| Crystal | Symmetry | Theory | VB1–VB2 splitting [eV] |
|---|---|---|---|
| potassium magnesium protactinium oxide K₃Mg₂PaO₆ | C2/m, no. 12 | r²SCAN | 0.22 |
| LiPb2BrCl4 | C2/m | r2SCAN+rVV10 | 0.46 |
| thallium strontium iodide TlSrI₃ | Cmcm, no. 63 | r2SCAN+rVV10 | 0.00 |
| calcium tin telluride CaSn₃Te₄ | I4/mmm, no. 139 | r2SCAN+rVV10 | 0.61 |
| NaBaAsF₆ | P312, no. 149 | r²SCAN | 2.65 |
| C₇H₁₁N₃O₃ | P-1, no. 2 | r2SCAN+rVV10 | 0.06 |
| ordered Ba₂Ge₀.₅Si₀.₅S₄ | Pmc2₁, no. 26 | r2SCAN+rVV10 | 0.00 |
| SrSeO4 | P21/c | r²SCAN | 0.00 |